Calculated properties

## hexagonal magnesium sulfide (MgS) (space group P63mc, no. 186)
WC results
remark: doubtful: it includes the strain energy of another functional's geometry
total-energy difference E − E_P42/mnm: -23.58 meV atom⁻¹